Simulation summary

We ran r²SCAN on Pt4Cu5 (I4/mmm) and found that its calculated energy gap is 0.00 eV.

We ran HSE06 on a (010)-oriented PbSnS2 surface (C2/m) (t_film = 6.2 Å) and found that its ionization potential (IP) is 4.30 eV.

When the neutral Sn vacancy (V_Sn) (site 2 of 2) in Si5GeSn4 (I-4m2) (30 atoms per supercell, pure elements as reference) is calculated with PET-MAD-S 1.6 (machine-learned potential) (remark: doubtful: a label or description may not fit the structure that was computed), the E_form is 1.96 eV.

When a (11-20)-oriented ScZnIn surface (P63mc) (t_film = 6.7 Å) is calculated with PBEsol, the WF is 4.35 eV.